P on Ge's site with added H near the interface of GeO2 on Ge(001), 3.6 Å into the Ge from interface 1 by DFT-r2SCAN (remark: one site in one model; shallow levels aren't counted) → q for all E_F within the Ge band gap 0.00 e